We ran PBEsol on maldonite (Au2Bi) and found that its density of states within about 0.4 eV of the Fermi level is 0.247 states/eV per atom and its highest zone-centre vibration of the computed cell is 188.8 cm⁻¹.
We ran PBE+SOC on delta-titanium(III) nitride and found that its density of states within about 0.4 eV of the Fermi level is 0.404 states/eV per atom.